## α-cristobalite SiO2(101) with 4.9 single silanols per nm², reaction O-AlCl2* + N2H4 → O-AlCl(NHNH2)* + HCl (co-reactant's ligand exchange; following O-H* + AlCl3 → O-AlCl2* + HCl; the grafted Al is bonded to one O and one OH of the surface), 1.63 nm² cell
r²SCAN+rVV10 results
remark: the saddle covers only part of the step; charges from the smooth valence density
Bader charge on the reacting Al atom in the transition state: 2.45 e
Bader charge on the reacting Cl atom in the transition state: -0.72 e
Bader charge on the reacting N atom in the transition state: -1.09 e
Bader charge on the reacting H atom in the transition state: 0.48 e

## AlN(0001), with three F for every four top Al atoms, ligand transfer F* + Hacac → acac* + HF, which hands acac to a top Al atom (originally bonded to 3 N and 3 F), 1.33 nm² cell
r²SCAN+rVV10 results
remark: the polar slab has an unscreened field
Bader charge of the reacting Al atom at the transition state: 2.53 e
Bader charge of the reacting F atom at the transition state: -0.82 e
Bader charge of the reacting H atom at the transition state: 0.77 e